Simulation summary

1. unmodified iridium (111), ordered monolayer of the amine C6H7N (R-NH2 → RNH2*, R = phenyl), molecules packed at 4.49 per nm², 2 to a cell: rev-vdW-DF2 (remark: not checked against measurements) work function Φ of the uncoated substrate 5.79 eV
2. amorphous In-Ga-Zn oxide (In:Ga:Zn = 1:1:2), Zn atom (neighbours O at 1.86, 1.98 and 2.02 Å; H at 1.63 Å; nearest metal Ga at 2.90 Å; 1.63 Å from the defect) at interstitial H (charge -1; as H on metal; nearest metals Zn at 1.6 Å, In at 1.9 Å, Ga at 2.5 Å, Ga at 3.0 Å and Ga at 3.4 Å): HSE06 ΔSCF on r²SCAN geometries (remark: not checked against measurements; a learned potential made the glass; usually not the lowest form at this charge; includes a lasting rearrangement of the glass; without the cell's charged background, about 0.2 eV higher per unit of positive charge) E_B(Zn 2p) − ⟨E_B(Zn 2p, defect-free film)⟩ -0.19 eV